Calculated properties

compound & functional & remark & result \\
\hline
hexagonal HfB2(11-20)/SiO2(110) [I-42d] & r2SCAN+rVV10 with HSE06 band edges & this method failed a lab check: a barrier's change between two metals on one substrate & Schottky barrier height for electrons 3.04 eV; Schottky barrier height for holes 4.79 eV \\
face-centered cubic Al(100)/tetragonal Sr2ZnN2(001), coincidence cell 2 & r2SCAN+rVV10 with HSE06 band edges & this method failed a lab check: a barrier's change between two metals on one substrate & Schottky barrier height for electrons 0.245 eV; Schottky barrier height for holes 1.38 eV \\
Pd(111) on SrO-terminated SrTiO3(001) & r2SCAN+rVV10 with HSE06 band edges & - & Schottky barrier height for electrons 1.74 eV \\
face-centered cubic Al(100)/cubic KBr(100) & r2SCAN+rVV10 with HSE06 band edges & this method failed a lab check: a barrier's change between two metals on one substrate & Schottky barrier height for electrons 2.75 eV; Schottky barrier height for holes 2.77 eV \\
tetragonal VNi3(001)/orthorhombic NaAlF4(010) & r2SCAN+rVV10 with HSE06 band edges & this method failed a lab check: a barrier's change between two metals on one substrate & Schottky barrier height for electrons 2.20 eV; Schottky barrier height for holes 7.09 eV \\
Ni(001) on Sr-terminated SrHfO3(010) & r2SCAN+rVV10 with HSE06 band edges & - & Schottky barrier height for electrons 2.54 eV \\
Hf(10-10)/1L-phosphorene & r2SCAN+rVV10 with HSE06 band edges & the sheet didn't stay whole; this method failed a lab check: a barrier's change between two contacts, against spectra & Schottky barrier height for electrons 1.09 eV; Schottky barrier height for holes 0.427 eV \\
NiGa/InP(110) & r2SCAN with HSE06 band edges & this method failed a lab check: a barrier's change between two contacts on one III–V crystal; this method failed a lab check: a barrier's change between two nitrides or other such compounds on Si or Ge & Schottky barrier height for electrons 0.331 eV; Schottky barrier height for holes 1.00 eV \\